We ran r²SCAN+rVV10 on IrAsSe (No. 31) and found that its calculated band gap is 0.7 eV. When palladium dibromide (PdBr2) (No. 58) (temperature: 600, doping: 21) is calculated with DFT (r2SCAN), the electron conductivity effective mass at n = 10²¹ cm⁻³ and 600 K is 1.47 m₀, the N_v*K* at 600 K for an electron density of 10²¹ cm⁻³ is 6.2, the doping-optimised n-type power factor along the most favourable axis at 600 K for a 10 fs scattering time is 189.7 μW/(cm K²), the m*_cond (p = 10²¹ cm⁻³, T = 600 K) is 1.60 m₀, the p-type Fermi surface complexity factor N_v*K* (10²¹ cm⁻³, 600 K) is 0.9 and the doping-optimized p-type power factor along the most favorable axis at 600 K for a 10 fs scattering time is 20.3 μW/(cm K²). When Nb4Hg (I4/mmm) is calculated with r²SCAN+rVV10, the E_f is 0.1 eV per atom. When RbLiS (P4/nmm) is calculated with DFT (r2SCAN), the longitudinal elastic constant supplied to AMSET is 49 GPa, the ε_∞ used in AMSET is 3.5, the static dielectric constant ε_s (AMSET input) is 7.9, the effective polar-mode energy E_po is 32 meV, the valence-band deformation potential is 1.5 eV and the AMSET hole mobility along the second-best axis at 300 K is 5 cm²/(V s). When the Na-Ba-Bi compound Na4BaBi2 (No. 166) is calculated with DFT (r2SCAN), the net magnetization is 0.0 μB per atom. When triclinic dimagnesium diborate is calculated with r²SCAN, averaged at 300 K, the direction-averaged hole mass is 5.12 m₀. We ran hybrid DFT (HSE06) on perovskite TlCrO3 and found that its calculated minimum direct energy gap is 1.60 eV. We ran the Bethe-Salpeter equation (on r²SCAN's bands) on Ga2BAs3O12 (No. 5) (gap: G0W0) and found that its S_1 exciton binding energy (BSE) is 1.162 eV, its E(first bright exciton) − E(S_1) is 428 meV, its energy of the first non-dark singlet exciton relative to the lowest singlet is 0.000 meV, its total oscillator strength f_tot of the first bright exciton is 0.12 per nm³, its f_osc (first bright exciton, optimal polarization) is 0.4 per nm³ and its singlet–triplet exchange splitting of the lowest exciton is 401.1 meV. When ordered Cd0.5Zn0.5Se0.5S0.5 (No. 25) is calculated with hybrid DFT (HSE06), the cell volume per atom is 24 Å3/atom. When LuIr2BeB (Cmcm) is calculated with DFT (r2SCAN), the cell volume per atom is 14 Å3/atom. When the gold gallium antimonide Au3GaSb2 (No. 189) is calculated with r²SCAN+rVV10, for the best-conducting or the mean polarisation, the energy of the first plasmon for the polarisation of highest conductivity or averaged over polarisations is 12.22 eV. When the iron cobalt silicide Fe5Co4Si3 (No. 156) is calculated with DFT (r2SCAN), the net magnetization is 1.3 μB per atom. We ran DFT-PBEsol on the Li-Mg-Sn compound LiMgSn (No. 189) and found that its net magnetization is 0.0 μB per atom. We ran r²SCAN+rVV10 with independent particles and HSE06's gap on La2(N2)(CN2) (No. 166) and found that its ε_∞ (IPA) is 5.73, its spread in the absorption edge across light polarizations is 0.60 eV, its theoretical maximum solar cell efficiency for a film 500 nm thick is 8.4 % and its linear absorption coefficient at a wavelength of 589 nm is 0.00 per μm. We ran r²SCAN+rVV10 on Rb2SiAs2 (Ibam) (remark: without LO-TO splitting) and found that its maximum zone-center phonon frequency (no LO-TO splitting) is 415 cm⁻¹. We ran DFT (r2SCAN) on LiDyPdBi (F-43m) (remark: 4f moments left out) and found that its net magnetization is 0.0 μB per atom.